CuTlSeS (P-4) was studied in SCAN (remark: doubtful: it includes the strain energy of another functional's geometry), where its formation enthalpy equals -0.29 eV per atom.

KRbLiHgF6 (I-4m2) was studied in r²SCAN-L, where its electronic density of states near the Fermi level (within about 0.4 eV) equals 0.460 states/eV per atom.

Mn4FeRu3Ni4Ga4 (P-43m) (+1.5% axial strain along [111] at fixed cross-section) was studied in hybrid DFT (HSE06), where its net spin moment equals 1.23 μB per atom.

C2F3N (Cmc21) (at p = 3 GPa) was studied in HISS, where its electron band mass equals 1.80 m_e.